Computed values

HSE06-D3(BJ)//r2SCAN+rVV10 run on amorphous SiO2 with 4.1 OH per nm², H2O adsorbed on a full inhibitor layer of butyl(dimethylamino)dimethylsilane (bound by SiMe2(nBu)(NMe2) + H* → SiC6H15* + C2H7N; 2.1 per nm²), 1.45 nm² cell (remark: r2SCAN+rVV10 missed its lab check on layers' densities and losses; one patch of a glass that a learned potential made; the slab has a lower form) finished: molecular adsorption energy (negative if bound) = -0.41 eV
r2SCAN+rVV10 run on pristine (100) surface of TiN, tricarbonyl(trimethylenemethane)ruthenium adsorbed on a full inhibitor layer of phenol (bound by phenol → C6H5O* + ½ H2; 5.6 per nm²), surface cell area 1.78 nm² (remark: not checked against measurements) finished: molecular adsorption energy (negative if bound) = -0.41 eV